Simulation summary

- Co2PtNi2 (C2/m), (001) facet, 4.0 Å film: HSEsol (remark: doubtful: the run may have ended in a false, metastable or unconverged electronic or spin state) vacuum work function 4.22 eV
- W3GeSi5 (I4mm): optB88-vdW (remark: doubtful: it includes the strain energy of another functional's geometry) formation enthalpy -0.01 eV per atom